Computed values

At the DFT-PBE level, monoclinic NiAuIn2 in P2/m, No. 10 (+1.5% biaxial strain in the (100) plane) shows a V/N of 20.8 A^3/atom.
At the SevenNet-0 (machine-learned potential) level, monoclinic Ta2Nb4C3 in C2/m, No. 12 (C2/m order with 44% unlike pairs) shows a V/N of 14.2 A^3/atom.